BaCaZn4O6 (space group C2/m) was studied in GGA-PBEsol (remark: doubtful: the cell and its end members may not have kept one structure), where its ΔE_mix vs. Immm BaZn2O3 and Immm CaZn2O3 equals 28.13 meV atom⁻¹.